DFT results

| Formula | System | Method | Remark | Result |
|---|---|---|---|---|
| hydroxylated monoclinic HfO2(-111), with 2.3 terminal OH and 2.3 bridging OH per nm² | surface Hf atom (bonded to 6 O, and to S of the adsorbate; 1.8 Å below the adsorbate-free surface's top heavy atom) beside intact adsorbed H2S, coverage 0.76 per nm² | PBEsol ΔSCF on r2SCAN+rVV10 geometries | its lab check passed, but had no case like this; its calibration, in a metal, may not carry over; less sure for a transition metal in a compound | Hf 4f7/2 XPS peak position on a binding-energy scale zeroed at the adsorbate-free surface's vacuum level and calibrated with one measured line 21.07 eV |
| Al-substituted Si3Ge (P-4m2, 0.694% of Si atoms replaced, dopant density 2.5×10²⁰ cm⁻³) | ordered alloy, periodic array of neutral dopants, site beside 2 Si and 2 Ge, at the undoped r2SCAN lattice, site symmetry mm2, no spin-orbit coupling | TASK on r2SCAN geometries | the same calculation in HSE06 missed its lab check; another form is close in energy, and other methods may prefer it | optical effective mass of the valence-band holes 0.293 m_e; unscreened plasma energy ħω_p 1.09 eV |
| SiH2N(C(CH3)(NCH(CH3)2))(CH(CH3)2)/Co(0001) | - | optB88-vdW//rev-vdW-DF2 | the same calculation in rev-vdW-DF2 missed its lab check | ΔE_form (ref. CH4(g), NH3(g), SiH4(g), H2(g)) 4.05 eV |
| amorphous indium gallium zinc oxide with an atomic ratio of In:Ga:Zn = 4:2:3 | Ga atom (bonded to 5 O; 3.78 Å from the defect) at an O vacancy (charge 0; the missing O was bonded to 2 In and 1 Ga; nearest metals Ga at 1.6 Å, In at 1.8 Å, In at 1.9 Å, In at 3.1 Å and Ga at 3.3 Å) | LAK on r2SCAN geometries | such values missed their lab check; a learned potential made the glass | ⁷¹Ga quadrupole coupling C_Q (eQV_zz/h) -21.2 MHz |